First-principles data

[r²SCAN+rVV10] free-standing (011) slab of polar orthorhombic (Pca21) Hf0.5Zr0.5O2 with 7 cation layers, spontaneous polarization along c, Hf/Zr/Hf/Zr plane sequence, bare slab (remark: not checked against measurements; it may have no barrier to the lower form; only metastable): avg. O bond length (O CN = 2, positive polar face) = 2.01 Å, average Bader charge of O_2c on the P+ surface = -1.28 e, avg. O bond length (O CN = 3, positive polar face) = 2.14 Å, average Bader charge of O_3c on the P+ surface = -1.32 e